Calculated properties

Calculations on a sheet of Bi2SSeTe (+1.5% biaxial strain in its plane) with PBE+D3 yield a computed E_gap of 1.02 eV.

Calculations on CsRbH2 in R-3m with PBE yield a computed E_gap of 2.51 eV.

With HSE03, we obtain for alpha-La2S3 ((001)-plane biaxial strain: +0.5%) a computed E_gap of 1.40 eV. In the lab, unstrained La2S3 (phase not stated) shows a band gap of 2.8 eV.

Calculations on Al2O2Se in I4/mmm with RPBE yield a computed E_gap of 0.00 eV.

With vdW-DF-C09, we obtain for NbCoSe4 in P-6m2 ((0001)-plane biaxial strain: -0.5%) a computed E_gap of 0.00 eV.

With PBE0, we obtain for wurtzite HgS in P63mc (remark: doubtful: the run may have ended in a false, metastable or unconverged electronic or spin state) a computed E_gap of 0.00 eV. When HgS (α (trigonal)) is measured, the band gap is 2.0 eV.

With HSE06, we obtain for HfCaS3 in P3m1 a computed E_gap of 2.01 eV.

Calculations on ordered Ge0.75Si0.25 in P3m1 with PBEsol0 yield a computed E_gap of 1.31 eV.

With vdW-DF2, we obtain for a nanosheet of SnS a computed E_gap of 1.57 eV.

Calculations on BiLa in Fm-3m (lattice parameters set to LaSb values) with HSE06 yield a computed E_gap of 0.00 eV. Experiment gives unstrained BiLa (NaCl type, Fm-3m) a band gap of 0 eV (a metal, no gap).

With HSEsol, we obtain for VNCl in Cmmm (at 6 GPa) a computed E_gap of 0.00 eV.

Calculations on SrAs2O6 in P-31m with PBE yield a computed E_gap of 3.12 eV.

With HSE06@PBE, we obtain for ordered In0.5Al0.5N in P3m1 (uniaxial strain ∥ [0001]: +1.5%) a computed E_gap of 1.19 eV. Experiment gives In0.5Al0.5N (alloy, wurtzite, P63mc) an optical gap of 2.56 eV (film, sputtered on sapphire, degenerate n-type 10^20-10^21 cm-3, Burstein-Moss shifted).

With PBE+D3(BJ), we obtain for Rb6AuCuO2 in P-6m2 a computed E_gap of 1.04 eV.

With PBEsol, we obtain for Bi2Ni in C2/m a computed E_gap of 0.00 eV.

Calculations on V5HfN6 in P-6m2 (lattice parameters set to HfNb5N6 values) with r2SCAN yield a computed E_gap of 0.00 eV.